DFT results

[DFT-r2SCAN] W (space group Pm-3n), F interstitial, p(HF) = p(H2) = 1 bar, assuming no compound formation (remark: not checked against measurements): log₁₀ solubility of F (F/host atomic ratio) at 100 °C = -69.5, log₁₀ solubility of F (F/host atomic ratio) at 400 °C = -40.7, log₁₀ solubility of F (F/host atomic ratio) at 800 °C = -27.2